PBEsol gives AlCu2GaSe4 [I-4] (remark: doubtful) a mean lattice thermal conductivity at 300 K of 8.034 W/(m K), a lattice thermal conductivity across the c axis at 300 K of 7.934 W/(m K), a lattice thermal conductivity along the c axis at 300 K of 8.236 W/(m K) and a mean lattice thermal conductivity at 300 K with a single isotope of each element of 8.125 W/(m K).
PET-MAD-S 1.6 (machine-learned potential) gives GaPSi [R3m] a mean lattice thermal conductivity at 300 K of 51.29 W/(m K), a lattice thermal conductivity across the c axis at 300 K of 56.57 W/(m K), a lattice thermal conductivity along the c axis at 300 K of 40.73 W/(m K) and a mean lattice thermal conductivity at 300 K with a single isotope of each element of 53.39 W/(m K).
r2SCAN gives K2ZnO2 [I4/mmm] a mean lattice thermal conductivity at 300 K of 3.711 W/(m K), a lattice thermal conductivity across the c axis at 300 K of 3.197 W/(m K), a lattice thermal conductivity along the c axis at 300 K of 4.738 W/(m K) and a mean lattice thermal conductivity at 300 K with a single isotope of each element of 3.764 W/(m K).
PET-MAD-S 1.6 (machine-learned potential) gives RbNaS [P4/nmm] (-1% uniaxial strain along [001]) a mean lattice thermal conductivity at 300 K of 1.885 W/(m K), a lattice thermal conductivity across the c axis at 300 K of 2.088 W/(m K), a lattice thermal conductivity along the c axis at 300 K of 1.476 W/(m K) and a mean lattice thermal conductivity at 300 K with a single isotope of each element of 1.890 W/(m K).